Computed values

crystal; space group; case; theory; remark; isotropic ²⁹Si hyperfine coupling a [MHz]; axial ²⁹Si hyperfine coupling b (A∥ = a + 2b) [MHz]
Si; -; substitutional zinc next to a chromium interstitial defect, charge +1, spin 3/2, about C3v symmetry, nucleus: Si with 3 Si at 2.36 Å, 1 Zn at 2.55 Å and 1 Cr at 2.61 Å, 2.61 Å from the atom with the most spin, mean of 3 alike; PBEsol on HSE06 geometries; "may be spin-contaminated; the isotropic part lacks core polarization"; 14.1; 3.28
4H-SiC; -; chlorine substitutional on carbon next to a fluorine interstitial defect, 4H polytype, charge +1, spin 1/2, on the hexagonal site of C, about C1 symmetry, nucleus: Si with 4 C at 1.87 to 1.90 Å, 3.15 Å from the atom with the most spin; HSE06; the isotropic part lacks core polarization; -23.9; -1.21
beta-Si3N4; P63/m; C on Si's site next to Ti on Si's site, charge -3, spin 1/2, about C1 symmetry, nucleus: Si with 4 N at 1.67 to 1.76 Å, 3.32 Å from the atom with the most spin; HSE06; the isotropic part lacks core polarization; -22.5; -1.41
alpha-quartz SiO2; P3221, #154; zirconium substitutional on silicon next to a zirconium substitutional on silicon, charge -1, spin 1/2, about C1 symmetry, nucleus: Si with 4 O at 1.58 to 1.63 Å, 5.15 Å from the atom with the most spin; HSE06; "a lower, rearranged state exists; the isotropic part lacks core polarization"; -9.63; -0.78
sinoite (Si2N2O); -; chromium substitutional on silicon, charge 0, spin 1, about C1 symmetry, nucleus: Si with 1 O at 1.62 Å and 3 N at 1.71 to 1.73 Å, 3.14 Å from the atom with the most spin; HSE06; the isotropic part lacks core polarization; -8.51; -0.92
zinc-blende SiGe; F-43m; Ir on Si's site, an ordered alloy, charge 0, spin 1/2, about C3v symmetry, nucleus: Si with 4 Ge at 2.39 to 2.40 Å, 4.03 Å from the atom with the most spin, mean of 3 alike; DD-PBE0 on HSE06 geometries; the isotropic part lacks core polarization; -44.1; -5.14